DFT results

Within r2SCAN meta-GGA, the monoclinic C5Ca4Ni3(001) surface [C2/m] (Ca termination above C) is found to have an E_vac − E_F of 1.69 eV.